First-principles data

Q: What does r2SCAN+U give for orthorhombic KCe2Cl4F3 in Cmmm?
A: The formation energy from the elements is -3.28 eV per atom.

Task: estimate the r2SCAN meta-GGA result for NbV4Mn5 in P4/mmm.
Answer: formation energy from the elements -0.18 eV per atom

Task: estimate the r2SCAN meta-GGA result for monoclinic AcRhF7 in P21.
Answer: formation energy from the elements -2.96 eV per atom

Task: estimate the r2SCAN meta-GGA result for cubic LaPt4Sn12 in Im-3.
Answer: formation energy from the elements -0.45 eV per atom